Simulation summary

RPBE//rev-vdW-DF2 predicts that NH2NH adsorbed on Ir(211) precovered with 1.6 (MeCp) per nm² (1.82 nm² cell) (remark: the same calculation in rev-vdW-DF2 missed its lab check on clean surfaces; the clean surface's cell may differ in width) has a change in adsorption energy from the clean surface (positive if weaker) of 0.22 eV.
HSE06-D3//r²SCAN+rVV10 gives BCl3 adsorbed on bare Si(111), with adatoms and rest atoms (2×2) (coverage 0.65 per nm², reacted: split into BCl2 (on Si) and Cl (on Si), 1 B-Cl bond opened) (remark: the same calculation in r2SCAN+rVV10 missed its lab check; other products may be lower) a reactive adsorption energy from the gas (negative if exothermic) of -2.14 eV.
HSE06 ΔSCF on r²SCAN+rVV10 geometries predicts that an F atom (in F4Mo; bonded to Mo; F-Mo 1.83 Å) of reacted MoF6 (split into F4Mo (on Ga and O) and 2 × F (on Ga)) on clean (010) surface of β-Ga2O3 (coverage 0.73 per nm²) (remark: not checked against measurements; the surface is metastable, as it has a lower form; other products may be lower; less sure, as electrons probably drifted into a level that the hole pulls down) has a core-level F 1s binding-energy shift (relative to F bonded to Mo in gaseous MoF6) of -2.13 eV.
DD-PBE0 on HSE06 geometries predicts that a defect pair of hafnium-site gallium and zirconium-site lanthanum in ordered Hf0.5Zr0.5O2 (Pc) (polar orthorhombic phase, Hf and Zr in alternate (001) planes, charge -1, spin 1/2, about C1 symmetry, nucleus: Hf with 7 O at 2.02 to 2.31 Å, 2.12 Å from the atom with the most spin) (remark: this charge is never the stable one; the isotropic part lacks core polarization) has an isotropic ¹⁷⁷Hf hyperfine coupling a of -5.07 MHz and an axial ¹⁷⁷Hf hyperfine coupling b (A∥ = a + 2b) of 1.37 MHz.
ωB97M-V/C-PCM//B3LYP-D4 gives the cleavage of the Sc-O bond in Sc(OH)2(H2O)-OSi(OH)3 (a model cluster for Sc silicate) by aqueous HCl (3 further explicit waters, etchant at 1 mol/L, its parts already together, a path on which the metal first binds the new group) (remark: this method missed its lab check; the change with temperature is unreliable; the metal has fewer neighbors than in many solids, so may react far more easily than its film; the metal may hold too few waters; ωB97M-V's barriers on metals are below measured ones; forms with a further bridge, which can be much lower, were left out) a log10 of the Eyring rate per bond in s⁻¹ (80 °C, 1 mol/L of preassociated etchant) of 3.5.
PBEsol on HSE06 geometries predicts that a defect pair of oxygen-site fluorine and zirconium-site gallium in monoclinic O2Zr (charge +1, spin 1/2, on the O site with 3 Zr at a mean 2.09 Å, about C1 symmetry, nucleus: O with 1 Ga at 1.90 Å and 2 Zr at 2.10 to 2.15 Å, 2.67 Å from the atom with the most spin) (remark: a lower, rearranged state exists) has an isotropic ¹⁷O hyperfine coupling a of -5.54 MHz, an axial ¹⁷O hyperfine coupling b (A∥ = a + 2b) of -13.8 MHz, a quadrupole coupling eQVzz/h of ¹⁷O of -2.65 MHz and a net spin on the atom (in its Voronoi cell) of 0.087 electrons.
r²SCAN on HSE06 geometries predicts that a defect pair of hafnium-site indium and oxygen-site sulfur in m-HfO2 (charge 0, spin 1/2, on the O site with 3 Hf at a mean 2.08 Å, about C1 symmetry, nucleus: Hf with 7 O at 2.07 to 2.24 Å and 1 S at 2.82 Å, 2.82 Å from the atom with the most spin) (remark: this charge is never the stable one) has a net spin on the atom (in its Voronoi cell) of -0.008 electrons.
r2SCAN meta-GGA predicts that Co (P6_3/mmc) (in shear on (11-22) along [-1-123], other stresses relaxed) has a true shear stress (at 1.4% shear strain) of 1.44 GPa, a true shear stress (at 3.5% shear strain) of 3.67 GPa, a true shear stress (at 7% shear strain) of 6.45 GPa, a true shear stress (at 8.8% shear strain) of 7.10 GPa, a true shear stress (at 10.5% shear strain) of 6.88 GPa and a true shear stress (at 14% shear strain) of 5.94 GPa.
r²SCAN + T-matrix and Boltzmann transport gives the cobalt interstitial in β-CSi (charge -1, no free-carrier scattering, 1e20 defects/cm³, 300 K, relaxation-time approximation) (remark: this method missed its lab check on dopants that give free carriers; the defect's scattering is probably a little low; may not be converged in the phonon mesh) a phonon frequency (below which 50% of the heat is carried) of 2.3 THz and a phonon mean free path (below which 50% of the heat is carried) of 1700 nm.
optB88-vdW//rev-vdW-DF2 predicts that the reaction N2H4* → NH2NH* + H* on Mo(321) precovered with 2.7 CH2CHCH2 per nm² (1.11 nm² cell) (remark: the same calculation in rev-vdW-DF2 missed its lab check on clean surfaces' barriers) has a reverse activation barrier from the separately adsorbed products of 1.34 eV and an energy of the transition state less that on the clean surface, both relative to the gas of 0.29 eV.
DFT (PBEsol) predicts that the band of the O-H stretch of weakly hydrogen-bonded OH bonded to Si (the higher in wavenumber of 2 such; one mode per cell) at the reacting site after the step O-SiMe3* + ZnEt2 → O-ZnEt* + SiMe3Et (earlier: SiMe3(NMe2) binds at O-H and loses NMe2 as HNMe2) on α-cristobalite SiO2(101) with 4.9 single silanols per nm² (1.6 nm² cell) (remark: such values missed their lab check in r2SCAN+rVV10; the product may have lower forms) has a harmonic wavenumber of 3525 cm-1.
LAK on r²SCAN geometries predicts that a Zn atom (bonded to 4 O; 4.00 Å from the defect) at an O vacancy holding two H (charge +2; as one H on metal and a hydroxyl; the missing O was bonded to 2 In and 2 Zn; nearest metals Zn at 1.9 Å, Zn at 1.9 Å, In at 2.6 Å, In at 2.9 Å and Zn at 3.3 Å) in a-InZnO (In:Zn = 1:5) (remark: such values missed their lab check; a learned potential made the glass) has a quadrupole coupling C_Q of ⁶⁷Zn of -21.4 MHz.
LAK on r²SCAN geometries gives a Zn atom (bonded to 4 O; 3.93 Å from the defect) (the lower in coupling of 2 such) at an O vacancy holding one H (charge +1; as H on metal; the missing O was bonded to 1 Ga and 3 Zn; nearest metals Zn at 1.7 Å, Zn at 2.1 Å, Zn at 2.2 Å, Ga at 3.0 Å and Zn at 3.4 Å) in amorphous Ga-Zn oxide (Ga:Zn = 1:5) (remark: such values missed their lab check; a learned potential made the glass) a quadrupole coupling C_Q of ⁶⁷Zn of -16.1 MHz.
LAK on r²SCAN geometries gives a Ga atom (bonded to 4 O; 3.17 Å from the defect) at an O vacancy (charge +2; the missing O was bonded to 2 Ga and 1 Zn; nearest metals Ga at 2.0 Å, Zn at 2.1 Å, Zn at 2.7 Å, Ga at 3.2 Å and Ga at 3.2 Å) in amorphous In-Ga-Zn oxide (In:Ga:Zn = 2:3:1) (remark: such values missed their lab check; a learned potential made the glass; includes a lasting rearrangement of the glass) a quadrupole coupling C_Q of ⁷¹Ga of 16.8 MHz.
CCSD(T)//ωB97X-D3(BJ) predicts that the gas-phase bond fission of C2F5CH2OH yielding CF3CFCH2OH + F (parent molecule: 2,2,3,3,3-pentafluoro-1-propanol) (remark: not checked against measurements) has a bond dissociation energy at 0 K of 5.07 eV.
harmonic transition-state theory on rev-vdW-DF2 predicts that the dissociation SiCl4* → SiCl3* + Cl* on the mixed Ru/Si-terminated RuSi(110) surface (CsCl structure) precovered with 3.1 PF3 per nm² (0.97 nm² cell) (remark: this method missed its lab check on clean surfaces' barriers; DFT didn't follow the whole path; may be too fast, as any rise to the separated fragments isn't counted) has a log10 of the forward rate constant in s⁻¹ (200 °C) of 1.8, a log10 of the forward rate constant in s⁻¹ (300 °C) of 3.6, a log10 of the forward rate constant in s⁻¹ (400 °C) of 4.8 and a log10 of the reaction probability per collision from the gas (300 °C, if the layer doesn't block it) of -8.6.